First-principles data

formula & space group & method & result \\
\hline
Ti2Fe12P7 & P-6 & r²SCAN & second-order elastic constant C$_{11}$ 337 GPa; second-order elastic constant C$_{12}$ 111 GPa; second-order elastic constant C$_{13}$ 110 GPa; second-order elastic constant C$_{33}$ 287 GPa; second-order elastic constant C$_{44}$ 123 GPa \\
Nb$_3$O$_6$Zr & R$\bar{3}$ & r²SCAN & second-order elastic constant C$_{11}$ 234 GPa; second-order elastic constant C$_{12}$ 114 GPa; second-order elastic constant C$_{13}$ 102 GPa; second-order elastic constant C$_{33}$ 226 GPa; second-order elastic constant C$_{44}$ 82.7 GPa; second-order elastic constant C$_{14}$ 22.3 GPa \\
Ca$_5$SrZn$_4$ & P4/mmm & r²SCAN & second-order elastic constant C$_{11}$ 52.5 GPa; second-order elastic constant C$_{12}$ 14.0 GPa; second-order elastic constant C$_{13}$ 17.8 GPa; second-order elastic constant C$_{33}$ 47.8 GPa; second-order elastic constant C$_{44}$ 16.8 GPa; second-order elastic constant C$_{66}$ 23.8 GPa \\
Al$_5$Fe$_6$Ga & Cmmm & r²SCAN & second-order elastic constant C$_{44}$ 96.1 GPa; second-order elastic constant C$_{55}$ 95.8 GPa; second-order elastic constant C$_{66}$ 174 GPa \\
As$_2$Cu$_4$O$_9$ & P$\bar{1}$ & r²SCAN & second-order elastic constant C$_{24}$ 9.0 GPa; second-order elastic constant C$_{25}$ -9.4 GPa; second-order elastic constant C$_{26}$ -7.8 GPa; second-order elastic constant C$_{34}$ 3.9 GPa; second-order elastic constant C$_{35}$ -15.4 GPa; second-order elastic constant C$_{36}$ 0.7 GPa \\
Ge$_6$N$_8$Sr & Imm2 & r²SCAN & second-order elastic constant C$_{11}$ 204 GPa; second-order elastic constant C$_{12}$ 79.1 GPa; second-order elastic constant C$_{13}$ 39.7 GPa; second-order elastic constant C$_{22}$ 228 GPa; second-order elastic constant C$_{23}$ 64.1 GPa; second-order elastic constant C$_{33}$ 280 GPa \\
Nb$_3$Ni & Cmmm & r²SCAN & second-order elastic constant C$_{11}$ 235 GPa; second-order elastic constant C$_{12}$ 159 GPa; second-order elastic constant C$_{13}$ 152 GPa; second-order elastic constant C$_{22}$ 260 GPa; second-order elastic constant C$_{23}$ 138 GPa; second-order elastic constant C$_{33}$ 280 GPa \\
Mg$_{23}$Sc$_6$ & Fm$\bar{3}$m & r²SCAN & second-order elastic constant C$_{11}$ 62.4 GPa; second-order elastic constant C$_{12}$ 34.4 GPa; second-order elastic constant C$_{44}$ 32.8 GPa \\
Sr8MnFe7O24 & Pm-3m & r2SCAN+U & second-order elastic constant C$_{11}$ 285 GPa; second-order elastic constant C$_{12}$ 103 GPa; second-order elastic constant C$_{44}$ 112 GPa \\
Ge$_3$SSe$_3$Y$_8$ & R$\bar{3}$m & r2SCAN+rVV10 & second-order elastic constant C$_{11}$ 136 GPa; second-order elastic constant C$_{12}$ 37.5 GPa; second-order elastic constant C$_{13}$ 48.7 GPa; second-order elastic constant C$_{33}$ 113 GPa; second-order elastic constant C$_{44}$ 62.5 GPa; second-order elastic constant C$_{14}$ -18.0 GPa \\
Ag$_3$Mg$_2$O$_6$Pt & C2/m & r²SCAN & second-order elastic constant C$_{44}$ 14.3 GPa; second-order elastic constant C$_{55}$ 14.8 GPa; second-order elastic constant C$_{66}$ 55.5 GPa; second-order elastic constant C$_{15}$ 0.9 GPa; second-order elastic constant C$_{25}$ -0.1 GPa; second-order elastic constant C$_{35}$ -0.9 GPa \\
Ag$_6$CaO$_8$ & Fm$\bar{3}$m & r²SCAN & second-order elastic constant C$_{11}$ 136 GPa; second-order elastic constant C$_{12}$ 96.5 GPa; second-order elastic constant C$_{44}$ 25.9 GPa \\
ScPd4Pt & Cmmm & r²SCAN & second-order elastic constant C$_{11}$ 220 GPa; second-order elastic constant C$_{12}$ 162 GPa; second-order elastic constant C$_{13}$ 153 GPa; second-order elastic constant C$_{22}$ 220 GPa; second-order elastic constant C$_{23}$ 153 GPa; second-order elastic constant C$_{33}$ 227 GPa \\
GaTe$_3$Y$_4$ & Cmmm & r2SCAN+rVV10 & second-order elastic constant C$_{11}$ 109 GPa; second-order elastic constant C$_{12}$ 20.0 GPa; second-order elastic constant C$_{13}$ 60.4 GPa; second-order elastic constant C$_{22}$ 144 GPa; second-order elastic constant C$_{23}$ 21.3 GPa; second-order elastic constant C$_{33}$ 103 GPa \\
La$_4$S$_5$Se & Immm & r2SCAN+rVV10 & second-order elastic constant C$_{11}$ 114 GPa; second-order elastic constant C$_{12}$ 50.6 GPa; second-order elastic constant C$_{13}$ 44.8 GPa; second-order elastic constant C$_{22}$ 108 GPa; second-order elastic constant C$_{23}$ 39.7 GPa; second-order elastic constant C$_{33}$ 103 GPa \\
Ir$_3$Nb$_2$Ru$_3$ & Pmmm & r²SCAN & second-order elastic constant C$_{11}$ 446 GPa; second-order elastic constant C$_{12}$ 247 GPa; second-order elastic constant C$_{13}$ 250 GPa; second-order elastic constant C$_{22}$ 455 GPa; second-order elastic constant C$_{23}$ 247 GPa; second-order elastic constant C$_{33}$ 439 GPa \\